Simulation summary

## monoclinic Ga2O3
an optimally tuned hybrid (PBE-based, with a spin-orbit correction) results
computed excess of the least direct gap over the band gap, by the optimally tuned hybrid: 0.00 eV

## Ag2MgGeS4 in I-4
an optimally tuned hybrid (PBE-based, with a spin-orbit correction) results
computed excess of the least direct gap over the band gap, by the optimally tuned hybrid: 0.00 eV